{"formula": "VTaO4", "sg": "I-4m2", "xc": "DFT (PBEsol)", "elastic stiffness coefficient c13 [GPa]": 131.0, "elastic stiffness coefficient c33 [GPa]": 153.1, "elastic stiffness coefficient c44 [GPa]": 37.07, "ν (Hill average)": 0.363, "polycrystalline longitudinal elastic wave velocity vl [km/s]": 5.993, "polycrystalline transverse sound velocity [km/s]": 2.782}